Calculated properties

[AM05] triclinic La4InGa3O12 in P-1, no. 2 (remark: doubtful: it includes the strain energy of another functional's geometry): formation energy from the elements = -2.68 eV per atom
[SG4] tetragonal SnTe3 in P4/nmm, no. 129: formation energy from the elements = -0.13 eV per atom
[r²SCAN] tetragonal Hf3Au in P4/mmm, no. 123: formation energy from the elements = -0.32 eV per atom
[GGA-PBEsol] TiNbAlC in P-6m2: formation energy from the elements = -0.68 eV per atom